compound; space group; theory; magnitude of e²qQ/h at the Hf site [MHz]; Hf NQR frequency ν_NQR (highest line) [MHz]; EFG tensor eigenvalue Vzz for O [×10²¹ V/m²]; asymmetry parameter of the electric field gradient at O; magnitude of e²qQ/h at the O site [MHz]; O NQR frequency ν_NQR (highest line) [MHz]
tetragonal HfBa2O2S2; I4/mmm; r2SCAN meta-GGA; 1153; 247; 1.04; 0.97; 0.646; 0.172